Computed values

## O vacancy with added 2 H near the interface of SiO2 on relaxed Si0.5Ge0.5(001), 0.0 Å into the a-SiO<sub>2</sub> from interface 1
DFT (r2SCAN) results
remark: one site in one model; shallow levels aren't counted
sole stable charge state within the Si<sub>0.5</sub>Ge<sub>0.5</sub> band gap: 0.00 e